crystal & space group & method & computed energy gap, corrected for any spin-orbit coupling, minus the depth of the self-trapped hole (STH) state measured from the VBM [eV] \\
\hline
LiCuMgSiO4 & Pc & derived from HSE06, and from the study of self-trapping (r²SCAN, with the carrier's self-interaction removed), with any spin-orbit correction & 1.25 \\
NaTeO3F & P21/c & derived from HSE06, and from the study of self-trapping (r²SCAN+rVV10, with the carrier's self-interaction removed), with any spin-orbit correction & 1.75 \\
Na7CuSi8O8N8 & P1 & derived from HSE06, and from the study of self-trapping (r²SCAN+rVV10, with the carrier's self-interaction removed), with any spin-orbit correction & 1.87 \\
BiMgO3 & R3 & derived from HSE06, and from the study of self-trapping (r²SCAN, with the carrier's self-interaction removed), with any spin-orbit correction & 0.94 \\
KSi18C18H12Br & P312 & derived from HSE06, and from the study of self-trapping (r²SCAN+rVV10, with the carrier's self-interaction removed), with any spin-orbit correction & 3.96 \\
Cs2C2O4 & Pbam & derived from HSE06, and from the study of self-trapping (r²SCAN+rVV10, with the carrier's self-interaction removed), with any spin-orbit correction & 1.82 \\
RaGe4O9 & Pna21 & derived from HSE06, and from the study of self-trapping (r²SCAN, with the carrier's self-interaction removed), with any spin-orbit correction & 2.29 \\